Computed values

According to r2SCAN, the (010) ZnCdBe2Te3Se surface [Cm, no. 8] (6.2 Å thick) has an EA of 3.80 eV.
According to vdW-DF2, the (11-20) Sc3C2F surface [P-3m1, no. 164] (5.0 Å thick) has an EA of 2.87 eV.